DFT results

ScBiTeO6 in P-31c, no. 163
functional: r2SCAN+rVV10
magnetization M: 0.00 Bohr magnetons per atom

Zn2GeS4 in I-42m, no. 121
functional: r2SCAN meta-GGA
magnetization M: 0.00 Bohr magnetons per atom

BiCaO3 in R3, no. 146
functional: r2SCAN meta-GGA
magnetization M: 0.00 Bohr magnetons per atom

Sr2CaI6 in P42/mnm
functional: HSE06 hybrid DFT
magnetization M: 0.00 Bohr magnetons per atom

BiO(NO3) (bismuthyl nitrate) in Aem2, no. 39
functional: r2SCAN meta-GGA
magnetization M: 0.00 Bohr magnetons per atom

BiSb24As7S48 in Cm, no. 8
functional: r2SCAN meta-GGA
magnetization M: 0.00 Bohr magnetons per atom

Ru3Ra2O8 in C2/m, no. 12
functional: r2SCAN meta-GGA
magnetization M: 0.00 Bohr magnetons per atom

YbMnO3 in Pnma
functional: r2SCAN+U
remark: the magnetic order is undecided
magnetization M: 0.60 Bohr magnetons per atom

WMnMg2O6 in R3, no. 146
functional: HSE06 hybrid DFT
magnetization M: 0.00 Bohr magnetons per atom

Ga3ZnON3 in P3m1, no. 156
functional: r2SCAN+rVV10
magnetization M: 0.00 Bohr magnetons per atom

SrCdGeS4 in Ama2
functional: r2SCAN+rVV10
magnetization M: 0.00 Bohr magnetons per atom

AlMg2CuSe4 in I-4, no. 82
functional: r2SCAN meta-GGA
magnetization M: 0.00 Bohr magnetons per atom

cubic strontium titanium oxide
functional: r2SCAN meta-GGA
magnetization M: 0.00 Bohr magnetons per atom

calcite-type gallium orthoborate in R-3c, no. 167
functional: HSE06 hybrid DFT
magnetization M: 0.00 Bohr magnetons per atom

CuNbTi in P4/nmm, no. 129
functional: r2SCAN meta-GGA
magnetization M: 0.00 Bohr magnetons per atom

InSe in P-3m1
functional: r2SCAN+rVV10
magnetization M: 0.00 Bohr magnetons per atom

SnCu6Y18Si5S42 in R3, no. 146
functional: r2SCANh
magnetization M: 0.00 Bohr magnetons per atom

NbGaSr2O6 in I4/m, no. 87
functional: r2SCAN+rVV10
magnetization M: 0.00 Bohr magnetons per atom

Bi4Cs5 in C2/m, no. 12
functional: r2SCAN+rVV10
magnetization M: 0.00 Bohr magnetons per atom

InMg2AgTe4 in I-42m, no. 121
functional: DFT (PBEsol)
magnetization M: 0.00 Bohr magnetons per atom

Ru2Mg3O7 in Cmc2_1, no. 36
functional: r2SCAN meta-GGA
magnetization M: 0.00 Bohr magnetons per atom

MnSi2 in P4/mmm
functional: r2SCAN meta-GGA
magnetization M: 0.00 Bohr magnetons per atom

YSi3 in Cmcm
functional: r2SCAN meta-GGA
magnetization M: 0.00 Bohr magnetons per atom

ZnNa2SiSe4 in I-4, no. 82
functional: r2SCAN+rVV10
magnetization M: 0.00 Bohr magnetons per atom